Computed values

* L12 Pt3Mn [Pm-3m, no. 221], (111)-oriented surface: r²SCAN (remark: on (111), nearest to Pt) r2SCAN transition-state energy for H2S dissociation -0.65 eV, H2S dissociated-state energy with the fragments next to each other (r2SCAN meta-GGA) -1.29 eV